Ca1 Cd1 Hf2 O6 (Imm2) / MACE-MPA-0 (machine-learned potential) (remark: without LO-TO splitting) / highest optical phonon frequency at Γ 760 cm⁻¹
Ge1 Pb4 S4 Se1 (R3m) / PBEsol / formation enthalpy -0.49 eV atom⁻¹
C1 Pb1 Y3 (Pm-3m) / LDA / density of states within about 0.2 eV of the Fermi energy 0.429 states/eV per atom
Cs2 O6 Os1 Sr1 (Fm-3m) / PBEsol (remark: without LO-TO splitting) / highest optical phonon frequency at Γ 814 cm⁻¹
Al3 Pt2 (I4/mmm) / r²SCAN (remark: without LO-TO splitting) / highest optical phonon frequency at Γ 426 cm⁻¹
In2 N4 Sc1 Y1 (P4/mmm), +2.4% biaxial strain in the (001) plane / PET-OMAD-S (machine-learned potential) (remark: without LO-TO splitting) / highest optical phonon frequency at Γ 523 cm⁻¹
Ti2ZrMo2 (R-3m) / LDA / density of states within about 0.2 eV of the Fermi energy 1.303 states/eV per atom
half-Heusler titanium cobalt antimonide, +1.6% biaxial strain in the (001) plane / PET-OMAD-S (machine-learned potential) / mean atomic volume 16.8 Å3/atom